First-principles data

LAK on r2SCAN geometries run on amorphous InGaZnO4 quenched at 270 K/ps, O atom (bonded to 1 Ga and 3 Zn; to 1 Ga and 2 Zn without the defect; 3.68 Å from the defect) at an O vacancy holding two H (charge +2; as one H on metal and a hydroxyl; the missing O was bonded to 1 In, 1 Ga and 2 Zn; nearest metals Ga at 1.8 Å, Zn at 2.1 Å, In at 2.3 Å, Zn at 2.5 Å and Zn at 3.3 Å) (remark: such values missed their lab check; a learned potential made the glass) finished: NQCC C_Q for ¹⁷O = -3.83 MHz
HSE06 on r2SCAN geometries run on amorphous In2O3, O atom (bonded to 5 In; to 4 In without the defect; 2.51 Å from the defect) at an O vacancy holding one H (charge +1; as H on metal; the missing O was bonded to 4 In; nearest metals In at 1.8 Å, In at 2.6 Å, In at 2.6 Å, In at 3.6 Å and In at 3.6 Å) (remark: such values missed their lab check; a learned potential made the glass; includes a lasting rearrangement of the glass) finished: NQCC C_Q for ¹⁷O = 2.98 MHz
DFT-r2SCAN run on amorphous ternary oxide containing indium and gallium in a mole ratio of 3 to 1, O atom (bonded to 3 Ga; 2.85 Å from the defect) at an O vacancy (charge 0; the missing O was bonded to 1 In and 2 Ga; nearest metals Ga at 2.0 Å, In at 2.0 Å, Ga at 2.7 Å, Ga at 3.2 Å and In at 3.5 Å) (remark: such values missed their lab check; a learned potential made the glass) finished: NQCC C_Q for ¹⁷O = 4.71 MHz, asymmetry η_Q of the quadrupole coupling tensor = 0.61
DFT-r2SCAN run on amorphous In-Ga-Zn oxide (In:Ga:Zn = 2:1:1), O atom (bonded to 2 In, 1 Ga and 1 Zn; 2.56 Å from the defect) at an O vacancy holding one H (charge +1; as H on metal; the missing O was bonded to 2 In and 2 Zn; nearest metals Zn at 1.8 Å, Zn at 2.0 Å, In at 2.3 Å, In at 2.6 Å and Ga at 3.4 Å) (remark: such values missed their lab check; a learned potential made the glass; the sign means little, as η is near 1) finished: NQCC C_Q for ¹⁷O = 1.52 MHz, asymmetry η_Q of the quadrupole coupling tensor = 0.98
HSE06 on r2SCAN geometries run on amorphous Ga-Zn oxide (Ga:Zn = 1:5), O atom (bonded to 1 Ga and 2 Zn; 2.88 Å from the defect) at an O vacancy holding one H (charge -1; as H on metal; the missing O was bonded to 1 Ga and 3 Zn; nearest metals Zn at 1.4 Å, Zn at 1.9 Å, Zn at 2.0 Å, Ga at 2.3 Å and Zn at 3.3 Å) (remark: such values missed their lab check; a learned potential made the glass; it may ionize in a larger cell; metals trap two of the electrons, and in HSE06 such forms are almost never as stable as charge +1) finished: NQCC C_Q for ¹⁷O = 3.40 MHz
LAK on r2SCAN geometries run on amorphous In-Ga-Zn oxide (In:Ga:Zn = 1:1:4), O atom (bonded to 3 In and 1 Ga; 3.16 Å from the defect) at interstitial H (charge -1; as H on metal; nearest metals Ga at 1.6 Å, In at 2.2 Å, Zn at 2.5 Å, In at 3.4 Å and Ga at 3.5 Å) (remark: such values missed their lab check; a learned potential made the glass; usually not the lowest form at this charge; includes a lasting rearrangement of the glass) finished: NQCC C_Q for ¹⁷O = 2.04 MHz
DFT-r2SCAN run on amorphous ternary oxide containing indium and zinc in a mole ratio of 1 to 1, O atom (bonded to 1 In and 2 Zn; 3.56 Å from the defect) at interstitial H (charge -1; as a hydroxyl; nearest metals Zn at 2.4 Å, Zn at 2.4 Å, Zn at 2.5 Å, In at 2.7 Å and In at 3.0 Å) (remark: such values missed their lab check; a learned potential made the glass; it may ionize in a larger cell; metals trap two of the electrons, and in HSE06 such forms are almost never as stable as charge +1) finished: NQCC C_Q for ¹⁷O = 4.04 MHz, asymmetry η_Q of the quadrupole coupling tensor = 0.09
HSE06 on r2SCAN geometries run on amorphous In-Ga-Zn oxide (In:Ga:Zn = 1:4:1), O atom (bonded to 3 Ga; 3.14 Å from the defect) at an O vacancy (charge +2; the missing O was bonded to 1 In and 2 Ga; nearest metals Ga at 2.6 Å, In at 2.7 Å, Ga at 3.1 Å, Ga at 3.3 Å and Zn at 3.4 Å) (remark: such values missed their lab check; a learned potential made the glass; includes a lasting rearrangement of the glass) finished: NQCC C_Q for ¹⁷O = 6.80 MHz